Computed values

Within DFT (r2SCAN), Mg3BiPAs2 in P-6m2, #187 (at 2 GPa) is found to have a min. optical phonon freq. at Γ (imag. as negative) of -26.70 cm⁻¹. Within DFT (PBE), SnReS2Se2 in P3m1, #156 is found to have a density of states N(E) averaged over approximately EF ± 0.4 eV of 0.435 states/eV per atom. InGa2AlO6 in R3 (R3 order with 23% unlike pairs) was studied in DFT (r2SCAN), where its calculated band gap equals 3.0 eV. Within revTPSS, Fe2CoPd in P4mm (on the lattice of Fe2CoNi) is found to have a density of states N(E) averaged over approximately EF ± 0.4 eV of 0.896 states/eV per atom, a spin polarization near EF of -62.74 % and a max. atomic spin moment ms of 2.894 μB.